DFT results

arsenic triiodide (AsI3) in P-31m | rev-vdW-DF2 | theoretical minimum direct band gap: 1.906 eV